First-principles data

According to r2SCAN meta-GGA, Sc2SeS in P6_3/mmc, no. 194 has a DOS within ~0.2 eV of E_F of 0.378 states/eV per atom.

According to HSE06 hybrid DFT, MgYSiGe2 in P3m1, no. 156 (at the lattice parameters of MgYGaGe2) has a DOS within ~0.2 eV of E_F of 0.376 states/eV per atom.

According to r²SCAN+D3(BJ), HfZrSe3Te in P3m1, no. 156 (-0.75% strain applied along the [1-100] axis) has a DOS within ~0.2 eV of E_F of 0.154 states/eV per atom, a total energy per atom referenced to zero strain of 0.493 meV per atom and a uniaxial stress (+ tensile, − compressive) of -0.767 GPa.

At the HSEsol level, La3Cd2 in I4/mmm, no. 139 shows a DOS within ~0.2 eV of E_F of 0.957 states/eV per atom.